Simulation summary

gaseous NiCl2(C2H4), name: dichloro(ethylene)nickel by binary-encounter-Bethe (BEB) theory on Hartree-Fock orbitals with an ωB97M-V threshold (remark: not checked against measurements) => σ$_{ion}$ (total, electron impact, 12 eV) 0.179 Å²
ordered Hf$_{0.5}$Zr$_{0.5}$O$_{2}$ (Pc), substitutional Co impurity at the Hf site (Co$_\text{Hf}$), polar orthorhombic phase, Hf and Zr in alternate (001) planes, charge -1, spin 2, about C1 symmetry, nucleus: O with 2 Zr at 2.00 to 2.13 Å and 1 Co at 2.01 Å, 2.01 Å from the atom with the most spin by r²SCAN on HSE06 geometries (remark: in a test radical the isotropic part was over 25% off the all-electron value) => isotropic ¹⁷O hyperfine constant A$_{iso}$ -15.9 MHz, anisotropic ¹⁷O hyperfine coupling constant b (A∥ = a + 2b) -5.02 MHz
the gas-phase abstraction Ti(N(CH3)2)2Cl2 + O → Ti(CH3NCH2)(N(CH3)2)Cl2 + OH by ωB97M-V//ωB97X-D3(BJ) (remark: this method missed its lab check on transition metals' reaction enthalpies) => enthalpy of reaction at 298 K -123.7 kJ/mol, ΔG$_{rxn}$ (100 °C, 1 bar) -135.0 kJ/mol, ΔG$_{rxn}$ (200 °C, 1 bar) -137.7 kJ/mol, ΔG$_{rxn}$ (300 °C, 1 bar) -140.2 kJ/mol, ΔG$_{rxn}$ (400 °C, 1 bar) -142.7 kJ/mol
wurtzite GaN, substitutional Sr impurity at the Ga site (Sr$_\text{Ga}$), charge -1 by HSE06 (partly with r²SCAN force constants) + T-matrix (remark: not checked against measurements; the defect's scattering is probably a little low; a charged defect's resonance can depend on the cell's size; from a small supercell, whose images affect the defect strongly) => ν$_{res}$, lowest resonant scattering frequency of phonons, sharp or broad, from phase shifts 2.9 THz
Si$_{0.5}$Ge$_{0.5}$(100) with every dimer's Si capped by OH and its Ge by H, the OH groups on alternate sides of the row, those unreacted O-H bonds that were held in place (2 per cell) around the step O-H* + Hf(NMe2)4 → O-Hf(NMe2)3* + HNMe2, 1.2 nm² cell by finite-field PBEsol (remark: not checked against measurements; one random arrangement of the alloy; each bond is taken as a local mode) => total IR intensity of their stretching modes before the reaction step (electric field normal to the surface) 27 km/mol
β-Ga$_{2}$O$_{3}$, H–Ti defect pair (H$_\text{i}$–Ti$_\text{Ga}$), charge +1, spin 1/2, on the Ga site with 6 O at a mean 2.00 Å, about C1 symmetry, nucleus: Ga with 4 O at 1.83 to 1.86 Å, 3.33 Å from the atom with the most spin by r²SCAN on HSE06 geometries (remark: rough, as it's sensitive to the k-mesh; the isotropic part lacks core polarization; in a test radical the isotropic part was over 25% off the all-electron value) => isotropic hf interaction constant a of ⁶⁹Ga 47.9 MHz, b(⁶⁹Ga) (axial hf term, A∥ = a + 2b) 1.50 MHz
vacancy-compensated Ho-doped ZrO$_{2}$ (monoclinic, P21/c) with 6.25% Ho on cation sites and 1.56% vacancies on O sites, stress-free, one quasi-random Zr30Ho2O63 cell by LDA (remark: not checked against measurements) => mean electronic dielectric constant 5.19
a-InGaZnO (In:Ga:Zn = 1:2:1), Ga atom (bonded to 4 O; 3.17 Å from the defect) at interstitial H (charge -1; as a hydroxyl; nearest metals In at 2.7 Å, In at 2.9 Å, Ga at 3.1 Å, Ga at 3.2 Å and In at 3.2 Å) by LAK on r²SCAN geometries (remark: such values missed their lab check; a learned potential made the glass; metals trap two of the electrons, and in HSE06 such forms are almost never as stable as charge +1; includes a lasting rearrangement of the glass) => nuclear quadrupole coupling constant C_Q of ⁷¹Ga 9.3 MHz
fluorinated monoclinic HfO2(001), with 7.6 bridging F per nm², then modified (O replaced by 2 F: 0.9 per nm²), recoil ejection of HfF4 from the surface, kick along the outward normal to the group HfF4 as a whole with ligands that it shared with its neighbours, which has 3 Hf-O and 3 F-Hf bonds to the surface and whose Hf lies 1.70 Å below the highest atom, 1.06 nm² cell at 0 K by r²SCAN => pre-kick mean Hf-O bond length to the surface 2.19 angstrom, pre-kick mean F-Hf bond length to the surface 2.07 angstrom, mean Hf-F bond length within the group before the kick 2.04 angstrom, total QTAIM charge of the group prior to recoil -0.13 e, net Bader charge of the kicked hafnium atom prior to recoil 2.74 e, average QTAIM charge of the Hf atoms directly bonded to it before the impulse 2.68 e
MoF$_{6}$/GaAs(110), clean surface, coverage 0.74 per nm², intact by rev-vdW-DF2//r²SCAN+rVV10 (remark: the same calculation in r2SCAN+rVV10 missed its lab check) => E$_{ad}$ (negative values indicate attraction to the surface) -0.61 eV
aqueous conversion of [Ti(C6H13NO3)(OH)2] (distorted octahedral, singlet, ligand bound by 2 alcohol O, 1 alcohol OH and 1 amine N, protonated at coordinated alcohol O) to [Ti(C6H12NO3)(OH)(H2O)] (octahedral, singlet, ligand bound by 3 alcohol O and 1 amine N), balanced by liquid water; ligand, in any protonation state: triethanolamine by ωB97M-V/SMD//B3LYP-D4 with no outer waters (remark: not checked against measurements) => standard Gibbs free energy change at 25 °C 2.8 kJ/mol
V$_{2}$AlC (P6$_{3}$/mmc), B interstitial defect (B$_\text{i}$), most stable site, B next to 3 Al and 3 V by r²SCAN (remark: rough, from a coarse k-mesh) => V$_{rel}$ 2.8 Å³
PtSi (Pnma), free-standing 0.98 nm diameter [100] nanowire, 28 atoms per repeat, as Pt14Si14 by RPBE on rescaled r²SCAN geometries (remark: not checked against measurements; partly reconstructed from the ideal cut) => excess energy with respect to bulk at 0 K 0.435 eV/atom, excess energy normalized by the nominal surface area at 0 K 1.10 J m⁻²
Al(C$_{2}$H$_{5}$)$_{3}$ adsorbed on the CH$_{3}$O-precovered Al-terminated Al$_{3}$Ta(110) surface (8.6 CH$_{3}$O/nm²), 1.4 nm² cell by rev-vdW-DF2 (remark: the layer has a lower arrangement that the search missed) => intra-adsorbate Al–C bond length 1.98 angstrom, C-C bond length of the adsorbed species 1.54 angstrom
p(2×2)-O/Ir(111) (0.25 ML, fcc hollow), Cl atom (bonded to Al) of intact adsorbed AlMeCl2, coverage 0.98 per nm² by PBEsol ΔSCF on r²SCAN+rVV10 geometries (remark: not checked against measurements; at best metastable, as a reacted form is lower) => core-level Cl 2p3/2 binding-energy shift (relative to Cl bonded to Al in gaseous AlMeCl2, after adding the adsorbate-free surface's work function) -2.12 eV
Si$_{2}$H$_{6}$* dissociating to SiH$_{3}$SiH$_{2}$* + H* on Ni/Si-terminated NiSi(111) at 0.6 iPr-dad/nm², 1.54 nm² cell, iPr-dad: 1,4-diisopropyl-1,4-diazabutadiene by harmonic transition-state theory on r²SCAN+rVV10//rev-vdW-DF2 (remark: the same calculation in rev-vdW-DF2 missed its lab check on clean surfaces' barriers) => log10 of the site-normalized backward rate constant in s⁻¹ at unit coverages, 300 °C 0.2, log10(s$_{r}$) at 300 °C, with s$_{r}$ the reactive sticking coefficient without blocking by the layer 0.0
SiC (P6$_{3}$mc), cleavage on the (0001) plane, 6H polytype, cut between atomic planes 1.89 Å apart, with Si outermost on one side and C on the other by r²SCAN (remark: may depend on the slab's thickness) => decohesion energy for complete rigid separation 7.485 J m⁻²
a-InGaZnO (In:Ga:Zn = 2:1:2), Zn atom (bonded to 4 O; 3.96 Å from the defect) at an O vacancy with one H 3.5 Å away (charge -1; as H on metal; the missing O was bonded to 2 In and 1 Zn; the metals nearest to the vacant site are In at 1.6 Å, Zn at 1.7 Å, Zn at 1.8 Å, In at 3.6 Å and Zn at 4.0 Å) by r²SCAN (remark: such values missed their lab check; a learned potential made the glass; metals trap two of the electrons, and in HSE06 such forms are almost never as stable as charge +1) => nuclear quadrupole coupling constant C_Q of ⁶⁷Zn 19.0 MHz, electric field gradient asymmetry parameter 0.54
vacancy on the Ga site near the interface of Si$_{3}$N$_{4}$ on both polar surfaces of Al$_{0.25}$Ga$_{0.75}$N, 3.9 Å into the Al0.25Ga0.75N from interface 2, the N face, (000-1), of Al0.25Ga0.75N against Si3N4, at a site bonded to 4 N by r²SCAN (remark: one site in one model; a metastable level in HSE06; the defect moves or rebonds away from this site; the same calculation in HSE06 missed its lab check) => thermodynamic charge-state transition energy (+3/+2) from the valence band top of Al$_{0.25}$Ga$_{0.75}$N 0.60 eV
wurtzite AlN (P6$_{3}$mc), Ge–Be defect pair (Ge$_\text{Al}$–Be$_\text{Al}$), charge 0, atom: Ge with 4 N at 1.86 to 1.89 Å, part of the defect by r²SCAN ΔSCF (remark: such values missed their lab check) => Ge 2p core-level binding energy shift relative to substitutional Ge on the Al site in charge state +1 -0.63 eV, initial-state Ge 2p binding-energy shift with respect to the Ge_Al defect with charge +1 -0.62 eV, core-hole screening contribution to the Ge 2p binding-energy shift with respect to substitutional Ge_Al with charge +1 -0.01 eV
H abstraction from CH$_{3}$CH$_{2}$OH* by Me-amd* yielding CH$_{3}$CH$_{2}$O* and HMe-amd* on the (0001) surface of cobalt, HMe-amd: N,N'-dimethylacetamidine, Me-amd: N,N'-dimethylacetamidinate by harmonic transition-state theory on RPBE//rev-vdW-DF2 => log10 of the forward rate constant in s⁻¹ at 200 °C, per site at unit coverages 8.9, log10 of the forward rate constant in s⁻¹ at 300 °C, per site at unit coverages 9.3, log10 of the forward rate constant in s⁻¹ at 400 °C, per site at unit coverages 9.6, log10 of the site-normalized backward rate constant in s⁻¹ at unit coverages, 300 °C 11.2
third transition state in the aqueous cleavage of the Si-Ge bond of Si(GeH3)3-GeH3 (a cluster model of SiGe) by F⁻ with NH4⁺, 3 further explicit waters, etchant at 1 mol/L, its parts already together, associative path; at this point: 2 H transfers by B3LYP-D4/C-PCM => Si–Ge distance to the leaving group 5.089 angstrom, imaginary frequency (absolute value) 1370 cm^-1
the gas-phase reaction CH3CH2NH2 → CH2NH2 + CH3 by a collision-limit estimate on CCSD(T)//PBE0-D3(BJ) with Lindemann falloff (remark: not checked against measurements) => log10 of the upper limit to the rate constant in s⁻¹ at 300 °C in 100 Pa of N$_{2}$ -12.6
gaseous Fe(dmbd)(CO)3, name: tricarbonyl(2,3-dimethylbutadiene)iron by PBE0-D3(BJ)//ωB97X-D3(BJ) (remark: not checked against measurements; the double hybrid and the other functionals disagree) => vertical ionization energy 7.83 eV, adiabatic ionization potential 7.23 eV, adiabatic electron affinity including structural rearrangement of the anion 0.75 eV, VDE of the rearranged anion 2.48 eV